Simulation summary

- amorphous InGaZnO₄, In atom (bonded to 6 O; to 5 O without the defect; 3.59 Å from the defect) at interstitial H (charge -1; as H on metal; nearest metals In at 1.8 Å, Zn at 2.0 Å, Ga at 2.9 Å, Ga at 3.0 Å and Ga at 3.2 Å): HSE06 on r2SCAN geometries (remark: such values missed their lab check, which had only other elements; a learned potential made the glass; usually not the lowest form at this charge; includes a lasting rearrangement of the glass) nuclear quadrupole interaction constant C_Q(¹¹⁵In) -302 MHz
- amorphous In-Ga-Zn-O (In:Ga:Zn = 4:1:1), In atom (bonded to 5 O and 1 H; to 5 O without the defect; 1.91 Å from the defect) at interstitial H (charge -1; as H on metal; nearest metals In at 1.8 Å, In at 1.9 Å, Zn at 3.1 Å, In at 3.3 Å and Ga at 3.3 Å): LAK on r2SCAN geometries (remark: such values missed their lab check, which had only other elements; a learned potential made the glass; usually not the lowest form at this charge) nuclear quadrupole interaction constant C_Q(¹¹⁵In) 170 MHz
- amorphous In-Ga-Zn-O (In:Ga:Zn = 5:1:3), In atom (bonded to 5 O and 1 H; to 6 O without the defect; 2.24 Å from the defect) at an O vacancy holding two H (charge +2; as one H on metal and a hydroxyl; the missing O was bonded to 3 In and 1 Ga; nearest metals Ga at 1.8 Å, In at 2.3 Å, In at 2.3 Å, In at 2.3 Å and In at 3.5 Å): LAK on r2SCAN geometries (remark: such values missed their lab check, which had only other elements; a learned potential made the glass; the sign means little, as η is near 1) nuclear quadrupole interaction constant C_Q(¹¹⁵In) -211 MHz
- a-InZnO (In:Zn = 1:2), In atom (bonded to 6 O at 2.09 to 2.36 Å), quenched structure 1, no defects: r2SCAN with semicore states (remark: such values missed their lab check, which had only other elements; a learned potential made the glass) nuclear quadrupole interaction constant C_Q(¹¹⁵In) 284 MHz